Simulation summary

compound & space group & case & functional & remark & result \\
\hline
YLuSi2O7 & C2 & - & PBEsol & - & lowest optical phonon at the zone centre (negative if imaginary) 100.3 cm⁻¹; mean electronic relative permittivity 3.301; long-wavelength refractive index (mean over directions) 1.817 \\
tetragonal ordered W0.75Mo0.25O3 & P4 & - & PET-OMAD-S (machine-learned potential) & - & lowest optical phonon at the zone centre (negative if imaginary) -131.2 cm⁻¹ \\
orthorhombic lutetium chromite (LuCrO3) & Pnma & at 6 GPa & PBEsol & not the ground state & lowest optical phonon at the zone centre (negative if imaginary) 77.72 cm⁻¹ \\
cubic ordered SnSe0.75S0.25 & Pm-3m & on the lattice of Pb4Se3S & PBEsol & - & lowest optical phonon at the zone centre (negative if imaginary) -92.70 cm⁻¹ \\
cubic K1 Nb1 O6 P1 Sr1 & F-43m & - & MACE-MPA-0 (machine-learned potential) & - & lowest optical phonon at the zone centre (negative if imaginary) 144.4 cm⁻¹ \\
hexagonal Fe4 Mn1 W1 & P6_3mc & - & SevenNet-0 (machine-learned potential) & - & lowest optical phonon at the zone centre (negative if imaginary) 72.90 cm⁻¹ \\
cubic Co1 Hf1 Si1 & F-43m & - & PBE & - & lowest optical phonon at the zone centre (negative if imaginary) 190.0 cm⁻¹ \\
TaRuN2 & P-6m2 & - & PBEsol & - & lowest optical phonon at the zone centre (negative if imaginary) -173.2 cm⁻¹ \\